Simulation summary

Task: estimate the r2SCAN meta-GGA result for O interstitial in an amorphous In-Zn mixed oxide (In:Zn = 5:1 by moles of metal) (at a site where it relaxes in charge state 0 to a peroxide ion, with O–In bonds of 2.12 and 2.19 Å on one O and 2.18 and 2.42 Å on the other) (remark: a learned potential made the glass; not checked against measurements, and a related check on crystals missed; the RPA puts such levels lower in energy; one site in one model).
Answer: (0/2-) level's depth below the conduction band minimum 0.25 eV

Task: estimate the r2SCAN+rVV10 with spin–orbit coupling result for Fe-for-N substitution in a suspended h-BN monolayer (remark: the conduction band edge is a weakly bound state; such values missed their lab check).
Answer: (2+/1+) level's depth below the conduction band minimum 7.09 eV, (1+/0) level's depth below the conduction band minimum 4.04 eV and (0/1-) level's depth below the conduction band minimum 1.16 eV

Task: estimate the HSE06 hybrid DFT result for N on O's site in amorphous InGaZnO4 (at an O site originally bonded to Ga at 1.88 Å, Ga at 1.96 Å, Zn at 2.08 Å, In at 2.28 Å) (remark: a learned potential made the glass; not checked against measurements, and a related check on crystals missed; a single hole may be bound too weakly; one site in one model; includes a lasting rearrangement of the glass).
Answer: (1+/0) level's depth below the conduction band minimum 0.29 eV and (1+/0) level relative to the valence band maximum 2.35 eV

Q: What does HSE06 hybrid DFT give for one F atom replacing one O atom in amorphous Ga-Zn oxide (Ga:Zn atomic ratio 1:1) (on a threefold-coordinated O site with Ga (1.83, 1.84 Å) and Zn (1.98 Å) neighbors in the pristine host) (remark: a learned potential made the glass; not checked against measurements; one site in one model; one of its charges may have a lower form; includes a lasting rearrangement of the glass)?
A: The (1+/1-) level's depth below the conduction band minimum is -0.15 eV.

Q: What does DD-RSH-CAM give for the Sn_S defect in 2H-MoS2?
A: The (0/1-) level's depth below the conduction band minimum is 0.74 eV and the (1-/2-) level's depth below the conduction band minimum is 0.37 eV.

Q: What does r2SCAN meta-GGA give for O at an interstitial site in a-In2O3 (where, in charge state 0, a peroxide bond joins an O with 2.15 and 2.40 Å bonds to In and an O with 2.20, 2.23 and 2.26 Å bonds to In) (remark: a learned potential made the glass; not checked against measurements, and a related check on crystals missed; a single hole may be bound too weakly; one site in one model; a lower form of another sort isn't counted; the holes would rather be in the valence band)?
A: The (1-/2-) level's depth below the conduction band minimum is 1.10 eV and the (1-/2-) level relative to the valence band maximum is -0.15 eV.

Task: estimate the r2SCAN meta-GGA result for O interstitial in an amorphous In-Ga mixed oxide (In:Ga = 1:5 by moles of metal) (at a site where it relaxes in charge state 0 to a peroxide ion, with O–Ga bonds of 2.00 and 2.09 Å on one O and 1.87 and 1.99 Å on the other) (remark: a learned potential made the glass; not checked against measurements, and a related check on crystals missed; a single hole may be bound too weakly; one site in one model; includes a lasting rearrangement of the glass).
Answer: (0/1-) level's depth below the conduction band minimum 0.81 eV and (0/1-) level relative to the valence band maximum 1.28 eV

Q: What does HSE06 hybrid DFT give for an O vacancy in amorphous In-Si-Zn oxide (In:Si:Zn = 3:1:2) (mean over sites) (remark: a learned potential made the glass; not checked against measurements; the RPA puts such levels lower in energy; leaves out sites that trap nothing, so probably too deep for the whole film; some of its traps are shallow in r2SCAN, and may ionise in a larger cell)?
A: The (2+/0) level's depth below the conduction band minimum is -0.22 eV, the trap depth below E_C of the (+2/0) level, after any downhill migration hop in each charge state is -0.25 eV and the trap depth of ε(+2/0) below the CBM, no hop between the two charge states is 0.01 eV.

Task: estimate the DD-PBE0 result for H interstitial in an amorphous Sn-Zn mixed oxide (Sn:Zn = 1:1 by moles of metal) (N = 155 atoms, sample 2) (remark: a learned potential made the glass; not checked against measurements).
Answer: thermodynamic (+1/-1) level measured downwards from the conduction band minimum, with the site optimized separately for each charge state -0.21 eV